## AlB6P7 (R3)
TASK results
effective mass of electrons: 0.32 m₀

## Cd3PbS4 (Pm-3m)
HSE06 results
formation energy per atom: -0.53 eV atom⁻¹

## CdGa4O7 (C2/c)
PBEsol results
calculated minimum direct band gap: 1.986 eV

## Al2InMg2 (P2/m)
PET-MAD-S 1.6 (machine-learned potential) results
mean atomic volume: 20.1 A^3/atom

## N4RuTi2Zr (P-6m2)
OFR2 results
mean atomic volume: 10.4 A^3/atom

## 1:2 ordered perovskite barium nickel niobate, ε_[11-20] = -2.25%, uniaxial
r²SCAN results
mean atomic volume: 13.4 A^3/atom

## La4Ti3O12 (R-3), +0.8% biaxial strain in the (0001) plane
PBEsol results
hole effective mass (harmonic mean over directions): 1.186 m₀
strain energy: 1.479 meV per atom
average in-plane stress (σ_xx + σ_yy)/2 (tensile > 0): 2.690 GPa

## Cd2LuO2P2Y (P2/m), constrained to the YLuZn2P2O2 lattice
r²SCAN results
mean nearest-neighbor separation: 2.306 angstrom
mean bond length between the Cd site and its 7 nearest neighbours: 2.669 angstrom

## Cd5Hg3S7Se (P3m1)
PBEsol results
formation energy per atom: -0.44 eV atom⁻¹

## MoPd2Ti3 (P-3m1), under 12 GPa pressure
r²SCAN results
mean atomic volume: 14.6 A^3/atom

## Ca2Cd3Cu2 (C2/m)
AM05 results
remark: doubtful: it includes the strain energy of another functional's geometry
formation energy per atom: -0.18 eV atom⁻¹

## La2OS2 (P4/nmm)
HISS results
effective mass of electrons: 0.43 m₀

## carbon diselenide (P42/mnm), under 0.5 GPa pressure
rVV10 results
second-order elastic constant C33: 15.32 GPa
second-order elastic constant C44: 4.25 GPa
polycrystalline Poisson's ratio ν (Hill average): 0.399

## NbV3 (Cmcm)
MS-B86bl results
DOS within ~0.2 eV of E_F: 1.647 states/eV per atom

## ordered PbSe0.5Te0.5 (P3m1)
r²SCAN results
second-order elastic constant C11: 41.56 GPa
second-order elastic constant C12: 46.25 GPa
second-order elastic constant C13: 11.41 GPa
second-order elastic constant C33: 48.06 GPa
second-order elastic constant C44: 8.88 GPa

## S2SeTe3Zn6 (P1), under 2 GPa pressure
MACE-MPA-0+D3(BJ) (machine-learned potential) results
mean atomic volume: 23.4 A^3/atom